Calculated properties

Calculations on monoclinic NaVO₅P with r2SCAN+U yield an average Na Bader charge of 0.90 e, an average V Bader charge of 2.25 e, an average P Bader charge of 3.88 e and an average O Bader charge of -1.41 e. Calculations on the 121Sb Mössbauer parameters of monoclinic Sn₄AuSb₂ (C2/m, #12) with r2SCAN+rVV10 yield a chemical isomer shift of antimony with respect to InSb of -0.81 mm/s, a quadrupole coupling eQV_zz at the Sb site of -3.20 mm/s, a principal EFG component Vzz at the Sb site of 7.31 ×10²¹ V/m² and an asymmetry parameter of the electric field gradient at Sb of 0.10. With r2SCAN+SOC, we obtain for NH4La(C2O4)2 (P21/c) a band gap Eg including spin-orbit coupling (r2SCAN) of 3.57 eV. With DFT-r2SCAN, we obtain for tetragonal SnGa₃Pd₄Ca₂ (P-4m2, #115) a mean Bader atomic volume of calcium of 14.3 Å^3, a mean Bader atomic volume of palladium of 23.5 Å^3, a mean Bader atomic volume of gallium of 17.2 Å^3 and a mean Bader atomic volume of tin of 22.4 Å^3. With r2SCAN+rVV10, we obtain for rhombohedral Y₈Sb₄AsSe₃ (R-3m, #166) a principal EFG component Vzz at the As site of -1.93 ×10²¹ V/m², an asymmetry parameter of the electric field gradient at As of 0.00, an abs(CQ) for As of 14.5 MHz, a highest-frequency As NQR line of 7.26 MHz, a principal EFG component Vzz at the Se site of -2.71 ×10²¹ V/m² and an asymmetry parameter of the electric field gradient at Se of 0.56. Calculations on triclinic C₁₃H₁₆I₂N₄O (P-1, #2) with r2SCAN+SOC yield a spin splitting of the valence band of 0.00 meV, an α (VB spin splitting) of 0.00 eV Å, a SOC-induced conduction-band spin splitting of 0.00 meV and a spin-splitting coefficient α for conduction electrons of 0.00 eV Å. With DFT-r2SCAN, we obtain for delafossite InCuO₂ a shear elastic modulus of 39.5 GPa, a Young modulus of 108 GPa, a Poisson coefficient of 0.37, a density of 6.39 g/cc, a modulus of hydrostatic compression of 133 GPa and a universal anisotropy factor AU of 2.4. With r2SCAN+U, we obtain for Ba2U2O7 (Imma) an average Ba Bader charge of 1.61 e, an average U Bader charge of 2.83 e and an average O Bader charge of -1.27 e. With r2SCAN+U+rVV10, we obtain for NaMnI4 (C2/m) a magnetization M of 0.7 Bohr magnetons per atom. Calculations on tetragonal OsNa₃H₇ (P4₂/mnm, #136) with DFT-r2SCAN yield an elastic constant C11 of 64.8 GPa, an elastic constant C12 of 12.8 GPa, an elastic constant C13 of 16.3 GPa, an elastic constant C33 of 63.8 GPa, an elastic constant C44 of 18.0 GPa and an elastic constant C66 of 13.5 GPa. With DFT-r2SCAN, we obtain for tetragonal Pt₁₄NiTa (P4/mmm, #123) a ΔEf of -0.2 eV/atom. Calculations on Nb2Ga3 (P4/m) with DFT-r2SCAN yield an interband ε2 at 0.5 eV of 63, an interband ε2 at 0.75 eV of 35, an interband ε2 at 1 eV of 33, an interband ε2 at 1.25 eV of 29, an interband ε2 at 1.5 eV of 29 and an interband ε2 at 2 eV of 20. With DFT-r2SCAN, we obtain for tetragonal Ga₂AuSc₂ (P4/mbm, #127) a Sc 3d PDOS per atom integrated over occupied states of 1.8, a centre of gravity of the occupied Sc 3d states with respect to the Fermi energy of -1.62 eV, an Au 5d PDOS per atom integrated over occupied states of 9.5, a centre of gravity of the occupied Au 5d states with respect to the Fermi energy of -5.18 eV, a Ga 4s PDOS per atom integrated over occupied states of 1.2 and a centre of gravity of the occupied Ga 4s states with respect to the Fermi energy of -6.89 eV. With r2SCAN+rVV10, we obtain for triclinic C₁₂H₁₈BBrN₃P (P-1, #2) an atomic volume of 10 Å^3/atom. With r2SCAN+rVV10, we obtain for orthorhombic VLiRb₂S₄ (Fddd, #70) a CBM effective mass of 1.80 m₀. With DFT-r2SCAN, we obtain for Ba4MgAu3 (Pmm2) a ΔEf of -0.6 eV/atom. With DFT-r2SCAN, we obtain for tetragonal AgCuSr₂N (P4/mmm, #123) a Cu 3d PDOS per atom integrated over occupied states of 9.5, a centre of gravity of the occupied Cu 3d states with respect to the Fermi energy of -3.47 eV, an Ag 4d PDOS per atom integrated over occupied states of 9.9, a centre of gravity of the occupied Ag 4d states with respect to the Fermi energy of -5.37 eV, a N 2p PDOS per atom integrated over occupied states of 4.7 and a centre of gravity of the occupied N 2p states with respect to the Fermi energy of -3.21 eV. With DFT-r2SCAN, we obtain for orthorhombic Sn₆AuSr₂ (Amm2, #38) a DOS at the Fermi level (SOC included) of 0.36 per eV per atom. Calculations on orthorhombic Nb₁₆Ba₃O₂₃ (Cmmm, #65) with DFT-r2SCAN yield a Ba 5d PDOS at EF (states/eV/Ba atom) of 0.019, a Nb 4d PDOS at EF (states/eV/Nb atom) of 0.37 and an O 2p PDOS at EF (states/eV/O atom) of 0.036. Calculations on monoclinic PaCr₂Na₂S₆ (C2/m, #12) with DFT-r2SCAN yield an abs(CQ) for Cr of 4.62 MHz and a highest-frequency Cr NQR line of 2.35 MHz. Calculations on V11Cr (Cmmm) with DFT-r2SCAN yield a maximum sphere-projected spin moment of 1.69 μB. Calculations on monoclinic V₃RhO₉ (C2/c, #15) with DFT-HSE06 yield a calculated Eg^dir of 2.24 eV and a calculated band gap with SOC of 2.19 eV. With r2SCAN+rVV10, we obtain for monoclinic WNb₂SeS₅ (Cm, #8) a shear elastic modulus of 33.5 GPa, a Young modulus of 83.1 GPa, a Poisson coefficient of 0.24, a density of 5.77 g/cc, a modulus of hydrostatic compression of 39.6 GPa and a universal anisotropy factor AU of 5.9. Calculations on MoPt2-type Ni₂Cr with DFT-r2SCAN yield a maximum sphere-projected spin moment of 2.39 μB.